| Formula | Space group | Case | Functional | Result |
|---|---|---|---|---|
| Ba₂SrTlO | P4/mmm | - | r2SCAN | electronic density of states near the Fermi level (within about 0.2 eV) 0.645 states/eV per atom; G_H 21.10 GPa; Young's modulus (Voigt–Reuss–Hill average) 52.91 GPa; elastic tensor component C11 58.38 GPa; elastic tensor component C12 14.06 GPa; elastic tensor component C13 29.57 GPa |
| RuCo3GeSi3 | R3 | -1% biaxial strain in the (0001) plane | r2SCAN | electronic density of states near the Fermi level (within about 0.2 eV) 0.363 states/eV per atom; spin polarization around the Fermi energy -56.05 %; maximum spin magnetic moment on a single atom 0.431 μB |